| Formula | Case | Theory | Remark | d(Al–O) at the transition state for the bond being cleaved [angstrom] | Magnitude of the imaginary frequency at the transition state in the rigid-slab approximation [cm-1] | net Bader charge on the adsorbate in the activated complex [e] | ZPE correction to E$_a$,fwd [eV] |
|---|---|---|---|---|---|---|---|
| reaction Al(hfac)I2* → AlI2* + hfac* on Al/Cu-terminated θ-CuAl2(101) | hfac: hexafluoroacetylacetonate | rev-vdW-DF2 | DFT didn't follow the whole path | 2.77 | 34 | -1.50 | -0.04 |